## amorphous InGaZnO4, O atom (bonded to 1 In, 1 Ga and 2 Zn; to 1 In, 1 Ga and 1 Zn without the defect; 2.62 Å from the defect) at interstitial H (charge -1; as H on metal; nearest metals Ga at 1.5 Å, Zn at 2.3 Å, Ga at 2.5 Å, Ga at 2.9 Å and Zn at 3.0 Å)
r²SCAN results
remark: not checked against measurements; a learned potential made the glass; the structure isn't a minimum in HSE06; usually not the lowest form at this charge; without the cell's charged background, about 0.2 eV higher per unit of positive charge; with the core hole its sign may differ
initial-state chemical shift of the O 1s binding energy from its mean in the defect-free film: -0.41 eV
defect-induced initial-state shift in the O 1s binding energy of the same atom: 0.11 eV